Computed values

crystal	case	method	remark	result
bare ruthenium(0001)	reaction Co(iPr-amd)2 → Co(iPr-amd)* + iPr-amd* (Co(iPr-amd)2 = bis(N,N'-diisopropylacetamidinato)cobalt), 1.57 nm² supercell, gas pressure 10 Pa	transition-state theory on optB88-vdW//r²SCAN+rVV10	r2SCAN+rVV10 missed its lab check on sticking probabilities; a higher saddle may lie on the way; crowded by its periodic images; the adsorbed molecule has a nearly broken bond; the product can fall back, so it assumes a further step that takes 1 s; with estimated vibrations	log10 of the net rate per site in s⁻¹ at 150 °C, ignoring competing reactions 4.0; log10 of the net rate per site in s⁻¹ at 250 °C, ignoring competing reactions 3.4; log10 of the net rate per site in s⁻¹ at 350 °C, ignoring competing reactions 2.9; log10 of the net rate per site in s⁻¹ at 450 °C, ignoring competing reactions 2.4
bare tungsten(110)	reaction Hf(NMe2)4 → C8H23HfN4* + H* (by C-H scission; Hf(NMe2)4 = tetrakis(dimethylamido)hafnium) at a full inhibitor layer of (3-aminopropyl)triethoxysilane (bound by APTES → SiC7H18NO2* + C2H5O*; 1.3 per nm²), 1.48 nm² supercell, gas pressure 10 Pa	transition-state theory on optB88-vdW//r²SCAN+rVV10	not checked against measurements; a product has no bond to the surface, and might desorb; assumes that the H is carried off; its electronic state is in doubt; the reference layer relaxed to a lower form; with estimated vibrations	log10 of the net rate per site in s⁻¹ at 150 °C, ignoring competing reactions -17.7; log10 of the net rate per site in s⁻¹ at 250 °C, ignoring competing reactions -15.7; log10 of the net rate per site in s⁻¹ at 350 °C, ignoring competing reactions -14.2
clean (100) surface of TiN	reaction [C6H5N]H* + InCp → [C6H5N]In* + CpH (InCp = (cyclopentadienyl)indium) at a full inhibitor layer of aniline (bound by aniline → C6H6N* + ½ H2; 4.5 per nm²), less one molecule per cell,, 1.78 nm² surface unit cell	r²SCAN+rVV10	not checked against measurements	apparent activation energy relative to the separated reactants 0.86 eV; E(adsorbed products) − E(separated reactants) 0.10 eV; ΔE_rxn (separated reactants → separated products) 0.78 eV
amorphous HfO2 with 6.7 OH per nm²	reaction O-H* + Hf(NMe2)4 → O-Hf(NMe2)3* + HNMe2 (Hf(NMe2)4 = tetrakis(dimethylamido)hafnium) at a full inhibitor layer of phenylphosphonic acid (bound by PhPO3H2 + OH* → PC6H5O3* + H* + H2O; 3.3 per nm²), 1.19 nm² cell, gas at 10 Pa	transition-state theory on optB88-vdW//r²SCAN+rVV10	not checked against measurements; a lower path may exist; one patch of a glass that a learned potential made; with estimated vibrations	base-10 logarithm of the unimolecular rate constant from the adsorbed state in s⁻¹ at 250 °C -15.5
Cl-terminated Si(100)-(2×1), one Cl per surface dimer atom	reaction Hf(NEtMe)4 → Hf(NEtMe)3* + NEtMe* (opening one of the surface's Si-Si bonds; Hf(NEtMe)4 = tetrakis(ethylmethylamido)hafnium), 1.18 nm² surface unit cell	optB88-vdW//r²SCAN+rVV10	r2SCAN+rVV10 missed its lab check on barriers; a higher saddle may lie on the way; a lower path may exist; crowded by its periodic images	apparent activation energy relative to the separated reactants 2.10 eV
bare copper(111)	reaction SiH(NMe2)3 → Si(NMe2)3* + H* (SiH(NMe2)3 = tris(dimethylamino)silane) at a full inhibitor layer of butanethiol (bound by BuSH → C4H9S* + ½ H2; 6.1 per nm²), 1.48 nm² supercell, gas pressure 10 Pa	transition-state theory on r²SCAN+rVV10	not checked against measurements; a structure isn't fully relaxed; a surface atom is drawn up, over an unknown barrier; from a constrained structure, not a true saddle; its electronic state is in doubt; with estimated vibrations	Arrhenius activation energy of the reaction from the adsorbed state at 250 °C 4.02 eV; log10 of the prefactor of the reaction from the adsorbed state in s⁻¹ at 250 °C 12.1; base-10 logarithm of the unimolecular rate constant from the adsorbed state in s⁻¹ at 250 °C -26.6; log10 of the reaction probability at 250 °C -41.9
amorphous Si3N4 with 4.3×10¹⁴ cm⁻² NH2 and 4.3×10¹⁴ cm⁻² NH	HfCl4 adsorbed on a full inhibitor layer of (3-aminopropyl)triethoxysilane (bound by APTES → SiC9H22NO3* + H*; 1.7 per nm²), less one molecule per cell,, 1.16 nm² surface unit cell	r²SCAN+rVV10	not checked against measurements; one patch of a glass that a learned potential made; the slab has a lower form	E_ads of the molecule (negative = bound) -2.36 eV
bare platinum(111)	reaction [C2H3O2]* + Ru(tmm)(CO)3 → [C2H3O2]Ru(tmm)(CO)2* + CO (Ru(tmm)(CO)3 = tricarbonyl(trimethylenemethane)ruthenium) at a full inhibitor layer of acetic acid (bound by AcOH → C2H3O2* + ½ H2; 7.2 per nm²), 1.67 nm² surface unit cell	optB88-vdW//r²SCAN+rVV10	not checked against measurements; an unconfirmed saddle	apparent activation energy relative to the separated reactants 1.47 eV; Ea from the adsorbed state 1.91 eV
a-Ta2O5 (4.7 OH nm⁻²) bearing O-Ru(dmpd)* from O-H* + Ru(dmpd)2 → O-Ru(dmpd)* + Hdmpd	H2 adsorbed, 1.27 nm² surface unit cell	transition-state theory on rev-vdW-DF2//r²SCAN+rVV10	not checked against measurements; one patch of a glass that a learned potential made; the precursor's own reaction is doubtful; the reference surface relaxed to a lower form; the slab has a lower form	150 °C rate constant for desorption as the intact molecule, as log10(k/s⁻¹) 12.6
pristine cubic TaN(100), distorted	reaction EtOH → OEt* + H* (by O-H scission, with the H going to the surface's N; EtOH = ethanol), 1.54 nm² supercell, gas pressure 10 Pa	transition-state theory on r²SCAN+rVV10	this method missed its lab check on sticking probabilities; a structure isn't fully relaxed; the ideal slab's distortion is peculiar to this cell; the product can fall back, so it assumes a further step that takes 1 s	log10 of the net rate per site in s⁻¹ at 150 °C, ignoring competing reactions 4.6; log10 of the net rate per site in s⁻¹ at 250 °C, ignoring competing reactions 4.5; log10 of the net rate per site in s⁻¹ at 350 °C, ignoring competing reactions 2.3; log10 of the net rate per site in s⁻¹ at 450 °C, ignoring competing reactions 0.2
bare molybdenum(110)	reaction CoCp2 → Co(C5H5)* + C5H5* (CoCp2 = bis(cyclopentadienyl)cobalt), 1.12 nm² surface unit cell	rev-vdW-DF2//r²SCAN+rVV10	not checked against measurements	E(adsorbed products) − E(separated reactants) -4.90 eV
amorphous SiO2 with 4.1 OH per nm²	bis(1-dimethylamino-2-propoxo)nickel adsorbed on a full inhibitor layer of (dimethylamino)trimethylsilane (bound by SiMe3(NMe2) + H* → SiC3H9* + C2H7N; 2.8 per nm²), less one molecule per cell,, 1.45 nm² cell	transition-state theory on optB88-vdW//r²SCAN+rVV10	not checked against measurements; one patch of a glass that a learned potential made; the slab has a lower form; with estimated vibrations	activation energy for molecular desorption from the Arrhenius equation at 250 °C 1.10 eV; 150 °C rate constant for desorption as the intact molecule, as log10(k/s⁻¹) 5.8; 250 °C rate constant for desorption as the intact molecule, as log10(k/s⁻¹) 8.4; 350 °C rate constant for desorption as the intact molecule, as log10(k/s⁻¹) 10.1
amorphous Al2O3 bearing 7.2 fluorine atoms per square nanometer	reaction [C5H15NSi]* + HfCl4 → [C5H15NSi]·HfCl4 at a full inhibitor layer of (dimethylamino)trimethylsilane (bound by SiMe3(NMe2) → SiMe3(NMe2)*; 0.9 per nm²), 1.11 nm² supercell, gas pressure 10 Pa	transition-state theory on rev-vdW-DF2//r²SCAN+rVV10	not checked against measurements; one patch of a glass that a learned potential made; the slab has a lower form; with estimated vibrations	log10 of the net rate per site in s⁻¹ at 150 °C, ignoring competing reactions -15.4; log10 of the net rate per site in s⁻¹ at 250 °C, ignoring competing reactions -12.5; log10 of the net rate per site in s⁻¹ at 350 °C, ignoring competing reactions -10.6
Si0.5Ge0.5(100)-(2×1), with one H on each dimer atom	reaction Ge-H* + PH2(tBu) → Ge-PH2* + isobutane (PH2(tBu) = (tert-butyl)phosphine), 1.22 nm² cell	optB88-vdW//r²SCAN+rVV10	not checked against measurements; one random arrangement of the alloy	E(adsorbed products) − E(separated reactants) -1.11 eV; ΔE_rxn (separated reactants → separated products) -0.84 eV; ΔE_des (gaseous product) 0.27 eV
bare Pnma-NiSi(010) (b < a, c)	reaction Mo(CO)6 → Mo(CO)5* + CO*, 1.13 nm² surface unit cell	RPBE//r²SCAN+rVV10	not checked against measurements; the slab has a lower form	E(adsorbed products) − E(separated reactants) -0.08 eV
bare cobalt(0001)	(2,4-dimethylpentadienyl)(ethylcyclopentadienyl)ruthenium adsorbed, 0.84 nm² supercell, gas pressure 10 Pa	transition-state theory on optB88-vdW//r²SCAN+rVV10	not checked against measurements; a lower, reacted state exists	log10 of the equilibrium fractional coverage by the intact molecule at 250 °C, ignoring reactions -2.8
Cu2O(100) with 5.6 bridging OH per nm² (a model of copper's native oxide), carrying the product of O-H* + Mo(NtBu)2(NMe2)2 → O-Mo(NtBu)2(NMe2)* + HNMe2	reaction Mo(NtBu)2(NMe2)* + H2 → MoH(NtBu)(NHtBu)(NMe2)*, 1.43 nm² cell, gas at 10 Pa	transition-state theory on r²SCAN+rVV10	not checked against measurements; a higher saddle may lie on the way; with estimated vibrations	log10 of the prefactor of the reaction from the adsorbed state in s⁻¹ at 250 °C 10.6; base-10 logarithm of the unimolecular rate constant from the adsorbed state in s⁻¹ at 250 °C 4.1
bare CoSi2(111), ending in a Si-Co-Si trilayer	reaction HfCl4 → HfCl3* + Cl* at a full inhibitor layer of aniline (bound by aniline → C6H6N* + H*; 3.6 per nm²), 1.10 nm² cell	rev-vdW-DF2//r²SCAN+rVV10	not checked against measurements	E(adsorbed products) − E(separated reactants) 0.12 eV
OH-covered wurtzite CoO(0001) (5.7 bridging OH/nm²) as a model for the native oxide on Co	reaction O-H* + HfCp2Me2 → O-Hf(C5H5)Me2* + CpH (HfCp2Me2 = bis(cyclopentadienyl)dimethylhafnium), 1.40 nm² supercell, gas pressure 10 Pa	transition-state theory on rev-vdW-DF2//r²SCAN+rVV10	this method missed its lab check on sticking probabilities; a lower path may exist; this method nearly closes the oxide's gap; with estimated vibrations	log10 of the net rate per site in s⁻¹ at 150 °C, ignoring competing reactions -6.5; log10 of the net rate per site in s⁻¹ at 250 °C, ignoring competing reactions -5.5; log10 of the net rate per site in s⁻¹ at 350 °C, ignoring competing reactions -4.8; log10 of the net rate per site in s⁻¹ at 450 °C, ignoring competing reactions -4.3